Calculated properties

compound	symmetry	case	theory	result
Y3C2 (yttrium carbide)	P-3m1, No. 164	-	isotropic Eliashberg theory in r2SCAN	superconducting temperature by isotropic Eliashberg theory in r2SCAN, with any correction for spin-orbit coupling 0.0 K
SrCu3Si2 (strontium copper silicide)	C2/m, No. 12	-	isotropic Eliashberg theory in r2SCAN	superconducting temperature by isotropic Eliashberg theory in r2SCAN, with any correction for spin-orbit coupling 0.8 K
Sc5Ru3	P63/mcm	-	isotropic Eliashberg theory in r2SCAN	superconducting temperature by isotropic Eliashberg theory in r2SCAN, with any correction for spin-orbit coupling 2.2 K
ScNi2	Fd-3m	-	isotropic Eliashberg theory in r2SCAN	superconducting temperature by isotropic Eliashberg theory in r2SCAN, with any correction for spin-orbit coupling 0.0 K
intermetallic Zr3Ru	I-42m, No. 121	spin-orbit: if heavy	isotropic Eliashberg theory in r2SCAN	superconducting temperature by isotropic Eliashberg theory in r2SCAN, with any correction for spin-orbit coupling 9.8 K
intermetallic LiCa3Ni	Pnma, No. 62	spin-orbit: if heavy	isotropic Eliashberg theory in r2SCAN	superconducting temperature by isotropic Eliashberg theory in r2SCAN, with any correction for spin-orbit coupling 0.0 K
orthorhombic Mo2NiB2	-	-	isotropic Eliashberg theory in r2SCAN	superconducting temperature by isotropic Eliashberg theory in r2SCAN, with any correction for spin-orbit coupling 0.0 K
intermetallic Ca3RhGa3	C2/m, No. 12	-	isotropic Eliashberg theory in r2SCAN	superconducting temperature by isotropic Eliashberg theory in r2SCAN, with any correction for spin-orbit coupling 0.6 K
Sc3RuSi3 (scandium ruthenium silicide)	C2/m, No. 12	spin-orbit: if heavy	isotropic Eliashberg theory in r2SCAN	superconducting temperature by isotropic Eliashberg theory in r2SCAN, with any correction for spin-orbit coupling 0.0 K
Sc2SbS	R-3m	spin-orbit: if heavy	Eliashberg theory (on r2SCAN's linear response, with PBEsol's spin-orbit correction)	superconducting temperature by isotropic Eliashberg theory in r2SCAN, with any correction for spin-orbit coupling 0.8 K; superconducting temperature by anisotropic Eliashberg theory in r2SCAN, with any correction for spin-orbit coupling 0.9 K; electron-phonon coupling λ 0.45; logarithmic mean energy of the phonons that couple in r2SCAN, with any correction for spin-orbit coupling 19.3 meV; Sommerfeld coefficient γ in r2SCAN, with any correction for spin-orbit coupling 6.51 mJ/(mol K²); London penetration depth without defects in r2SCAN, with any correction for spin-orbit coupling 62 nm
Nb2NiSi2	C2/m	spin-orbit: if heavy	isotropic Eliashberg theory in r2SCAN	superconducting temperature by isotropic Eliashberg theory in r2SCAN, with any correction for spin-orbit coupling 0.0 K
In3S2 (indium sulfide)	R-3m, No. 166	spin-orbit: if heavy	isotropic Eliashberg theory in r2SCAN	superconducting temperature by isotropic Eliashberg theory in r2SCAN, with any correction for spin-orbit coupling 1.0 K
intermetallic PrMg2Rh	Cmcm, No. 63	-	isotropic Eliashberg theory in r2SCAN	superconducting temperature by isotropic Eliashberg theory in r2SCAN, with any correction for spin-orbit coupling 1.0 K
intermetallic TiNi3Al2	P-3m1, No. 164	spin-orbit: if heavy	isotropic Eliashberg theory in r2SCAN	superconducting temperature by isotropic Eliashberg theory in r2SCAN, with any correction for spin-orbit coupling 0.0 K
ZrRh	Cmcm	-	isotropic Eliashberg theory in r2SCAN	superconducting temperature by isotropic Eliashberg theory in r2SCAN, with any correction for spin-orbit coupling 1.5 K
intermetallic Li5Ca3Ag2	P4/mbm, No. 127	-	isotropic Eliashberg theory in r2SCAN	superconducting temperature by isotropic Eliashberg theory in r2SCAN, with any correction for spin-orbit coupling 0.0 K